| Formula | Case | Method | Remark | Transition-state Bader charge summed over all atoms of the incoming gas [e] | net Bader charge on the atoms originating from the gas, with the products adsorbed [e] |
|---|---|---|---|---|---|
| clean bixbyite In2O3(111) surface | etch step Cl2(g) → Cl (on 1 In and 1 O) + Cl (on 2 In), with the surface's In-O parted (Cl2 breaking its Cl-Cl bond), 1.78 nm² cell | r2SCAN+rVV10 | charges from the smooth valence density | -0.37 | -0.51 |